Calculated properties

Calculations on the indium aluminum nitride InAlN$_{2}$ (space group Pna2$_{1}$, #33) (+2% uniaxial strain along [010]) with DFT (LDA) yield a calculated smallest direct gap of 1.512 eV. When Al0.5In0.5N (alloy, wurtzite, P63mc) is measured, the optical gap is 2.56 eV (film, sputtered on sapphire, degenerate n-type 10^20-10^21 cm-3, Burstein-Moss shifted).
With DFT-PBEsol, we obtain for intermetallic MgSn$_{3}$ (space group Cmmm, #65) (remark: doubtful: the k-mesh, or the interpolation on it, may be too coarse) a density of states within about 0.2 eV of the Fermi level of 0.504 states/eV per atom and a mean Fermi velocity of 9.009 10⁵ m/s.
With DFT-PBE, we obtain for Tm2NdCo11C4 (space group P6/mmm) a lattice constant a of 5.030 Å and a lattice constant c of 9.500 Å.
With MACE-MPA-0 (machine-learned potential), we obtain for the manganese tin nitride Mn$_{3}$SnN (space group P-4m2, #115) a volume of 12.5 Å³/atom.
With DFT-PBE, we obtain for ZnGeSi2P4 (space group I-4) a calculated band gap of 0.00 eV.
Calculations on the lead zirconium titanium oxide Pb$_{3}$ZrTi$_{2}$O$_{9}$ (space group Pm, #6) (-1.5% uniaxial strain along [010], other dimensions held) with MACE-MPA-0+D3(BJ) (machine-learned potential) yield an energy relative to the unstrained cell of 2.032 meV/atom and a uniaxial stress, positive in tension of -3.258 GPa.
With DFT (LDA), we obtain for a sheet of BiSb3Se6 a mean distance to the nearest neighbour of 2.793 Å, a height between the outermost atoms of 6.872 Å, a lattice constant a of 3.997 Å, a lattice constant b of 6.935 Å and a mean distance from the Se site to its first shell of neighbours of 2.878 Å.
With PET-MAD-S 1.6 (machine-learned potential), we obtain for intermetallic Zr$_{3}$Sc (space group Pm-3m, #221) (+3.38% shear strain between [110] and [001]) an energy relative to the unstrained cell of 3.030 meV/atom and a shear stress of 1.252 GPa.
Calculations on CaC2-type lanthanum dicarbide with DFT-r2SCAN yield a lowest optical phonon at the zone centre (negative if imaginary) of 282.1 cm⁻¹.
With DFT (LDA), we obtain for Al4C2Sn (space group R3m) a density of 3.958 g/cm³, a mean distance to the nearest neighbour of 2.133 Å, a lattice constant a of 3.224 Å, a lattice constant c of 35.05 Å and a mean distance from the Sn site to its 4 nearest neighbours of 3.099 Å.
Calculations on HfWO5 (space group I4mm) with HSE06@PBE yield a calculated band gap of 3.30 eV.
With GFN1-xTB (tight binding), we obtain for Si$_{3}$C (space group P-4m2, #115) (+2.4% biaxial strain in the (001) plane) a volume of 16.4 Å³/atom.
Calculations on SiGe (space group P3m1, #156) with PET-OMAD-S (machine-learned potential) yield a lowest optical phonon at the zone centre (negative if imaginary) of 60.72 cm⁻¹.
With GW (G0W0@LDA), we obtain for Cu$_{4}$OS (space group P-43m, #215) (-1% uniaxial strain along [111]) a calculated smallest direct gap of 1.734 eV.
Calculations on elpasolite Cs2NaYF6 (space group Fm-3m) with GW (G0W0@PBE) yield a calculated band gap of 10.15 eV.
Calculations on TiSiC$_{2}$ (space group P3m1, #156) with DFT (LDA) (remark: doubtful) yield a static dielectric constant of 19.8.